r2SCAN+rVV10 predicts that the band of the bend of OH bonded to Hf and Si (mixed with the Si-O stretch of OH bonded to Si; one mode per cell) at the reacting site after the step O-Hf(OMe)3* → O-HfH(OMe)2* + H2C=O (earlier: Hf(OMe)4 monomer binds at O-H and loses OMe as MeOH) on α-cristobalite SiO2(101) slab bearing 4.9 single silanols (≡Si-OH) per square nanometer of surface (1.6 nm² cell) (remark: the product may have lower forms) has a contribution of the assigned motion to the band of 52 %.